Crystal, Symmetry, Case, Theory, Remark, Result
Zn6Ca2Si3, "P31m, trigonal", "neutral Ca-on-Zn antisite (7-fold site), supercell of 33 atoms", PBEsol, -, density of states N(E) averaged over approximately E_F ± 0.4 eV 0.257 states/eV per atom
Al4Cu3Ag2Ti, "Cm, monoclinic", "Li atom occupying an Ag lattice site (13-fold site), 1-in-6 replacement", r2SCAN, -, density of states N(E) averaged over approximately E_F ± 0.4 eV 0.466 states/eV per atom
Zr2Sn3S5Se5, P1, "P substituting for S (site 1 of 5), 1 in 10", rVV10, -, density of states N(E) averaged over approximately E_F ± 0.4 eV 0.352 states/eV per atom
Ag3Ca4Ge, "R-3m, rhombohedral", "neutral missing Ag atom (next to 6 Ag and 8 Ca), supercell of 32 atoms", r2SCAN, -, density of states N(E) averaged over approximately E_F ± 0.4 eV 0.405 states/eV per atom
Pt5Se9Te, "P1, triclinic", "Bi atom occupying a Pt lattice site (site 5 of 5), 1-in-10 replacement", PBEsol, -, density of states N(E) averaged over approximately E_F ± 0.4 eV 0.254 states/eV per atom
Sc2NbPt9, P4/mmm, -, LDA, -, density of states N(E) averaged over approximately E_F ± 0.4 eV 0.410 states/eV per atom
Nb2CoSi2, C2/m, -, HSEsol, -, density of states N(E) averaged over approximately E_F ± 0.4 eV 0.359 states/eV per atom
Mo5Nb4, "P-3m1, trigonal", "Ti atom occupying a Nb lattice site (next to 8 Mo and 6 Nb), 1-in-16 replacement", PBEsol, -, density of states N(E) averaged over approximately E_F ± 0.4 eV 0.591 states/eV per atom
Al2InTi3, "P4/mmm, tetragonal", "vanadium atom occupying a Ti lattice site (next to 8 Al and 4 Ti), 1-in-12 replacement", HSE06, -, density of states N(E) averaged over approximately E_F ± 0.4 eV 0.507 states/eV per atom
Au4Pd4Ba3, "I-42m, tetragonal", "neutral interstitial N, supercell of 33 atoms", r2SCAN, "doubtful: the average over energy may be far from the value at the Fermi level itself, and can even change the other way", density of states N(E) averaged over approximately E_F ± 0.4 eV 0.222 states/eV per atom
Ni15MnMg8, "R-3m, rhombohedral", -, HSE06, -, density of states N(E) averaged over approximately E_F ± 0.4 eV 0.283 states/eV per atom; maximum spin magnetic moment on a single atom 3.867 μB
Zr2TeSe, "Amm2, orthorhombic", -, HISS+SOC, -, density of states N(E) averaged over approximately E_F ± 0.4 eV 0.297 states/eV per atom; mixing energy relative to ZrTe and ZrSe in the P63/mmc structure 44.07 meV per atom
A15 niobium-germanium, "Pm-3n, cubic", "Ir atom occupying a Ge lattice site, doped with 25% iridium", PBEsol, -, density of states N(E) averaged over approximately E_F ± 0.4 eV 0.922 states/eV per atom
VGe2, I4/mmm, "neutral O interstitial, 27-atom cell", HSE06, -, density of states N(E) averaged over approximately E_F ± 0.4 eV 0.361 states/eV per atom
Cu8AgPt3, "Pmmm, orthorhombic", "Zn atom occupying a Pt lattice site (next to 12 Cu), 1-in-12 replacement", r2SCAN, -, density of states N(E) averaged over approximately E_F ± 0.4 eV 0.351 states/eV per atom
Nb2PdSi2, P4/mbm, "Hf substituting for Nb, 1 in 12", r2SCAN+SOC, -, density of states N(E) averaged over approximately E_F ± 0.4 eV 0.509 states/eV per atom
WNbSe2Te2, "Cm, monoclinic", "Bi atom occupying a Se lattice site (site 1 of 4), doped with 6.25% bismuth", r2SCAN+rVV10, -, density of states N(E) averaged over approximately E_F ± 0.4 eV 0.526 states/eV per atom
NiIr6Ru, "P4/mmm, tetragonal", -, r2SCAN, -, density of states N(E) averaged over approximately E_F ± 0.4 eV 1.008 states/eV per atom
In3Pd3Mg, "R-3m, rhombohedral", "neutral Mg-on-In antisite, supercell of 28 atoms", HSE06, -, density of states N(E) averaged over approximately E_F ± 0.4 eV 0.322 states/eV per atom
Ag2Ca, "Imma, orthorhombic", "neutral missing Ca atom, supercell of 24 atoms", optB88-vdW, -, density of states N(E) averaged over approximately E_F ± 0.4 eV 0.367 states/eV per atom
SrPd4Bi2, I4/mcm, -, HSE12s, -, density of states N(E) averaged over approximately E_F ± 0.4 eV 0.425 states/eV per atom
BaSc2Pt2, I4/mmm, -, vdW-DF2, -, density of states N(E) averaged over approximately E_F ± 0.4 eV 0.844 states/eV per atom
CuPt3Ca2, "R-3m, rhombohedral", "neutral missing Cu atom, supercell of 24 atoms", WC, -, density of states N(E) averaged over approximately E_F ± 0.4 eV 0.512 states/eV per atom
Pt9YMg2, "P4/mmm, tetragonal", "In atom occupying a Mg lattice site, 1-in-4 replacement", r2SCAN+SOC, -, density of states N(E) averaged over approximately E_F ± 0.4 eV 0.721 states/eV per atom
LaRuRhAs2, I-4m2, "neutral Rh-on-La antisite, 25-atom cell", HSE06, -, density of states N(E) averaged over approximately E_F ± 0.4 eV 0.359 states/eV per atom
GeSi5C5Sn, "Pm, monoclinic", "P atom occupying a Sn lattice site, 1-in-4 replacement", SG4, -, density of states N(E) averaged over approximately E_F ± 0.4 eV 0.107 states/eV per atom
AlAg2Y3, "P4/mmm, tetragonal", "Zn atom occupying an Ag lattice site, 1-in-8 replacement", r2SCAN-L, -, density of states N(E) averaged over approximately E_F ± 0.4 eV 0.721 states/eV per atom
Rh4NiZnIn2, P4/mmm, -, HISS, -, density of states N(E) averaged over approximately E_F ± 0.4 eV 0.226 states/eV per atom; spin polarization P close to the Fermi level -18.86 %; maximum spin magnetic moment on a single atom 1.460 μB
InZn6Cu6, "C2/m, monoclinic", "neutral missing Zn atom (site 3 of 3), supercell of 26 atoms", LDA, -, density of states N(E) averaged over approximately E_F ± 0.4 eV 0.267 states/eV per atom
SnInNi3Se2, "R-3m, rhombohedral", "P atom occupying a Se lattice site, 1-in-8 replacement", LAK, -, density of states N(E) averaged over approximately E_F ± 0.4 eV 0.448 states/eV per atom
HfTa3N6, P21/m, -, PBEsol, -, density of states N(E) averaged over approximately E_F ± 0.4 eV 0.219 states/eV per atom
Al3Ir, "P6_3/mmc, hexagonal", -, r2SCAN-L, -, density of states N(E) averaged over approximately E_F ± 0.4 eV 0.209 states/eV per atom